Computed values

1. SnZrS4 (P2/m, No. 10): derived from a calculation of effective masses (r2SCAN on HSE06+D3's structure, without spin-orbit coupling) average in-plane electron effective mass (r2SCAN) 0.32 m₀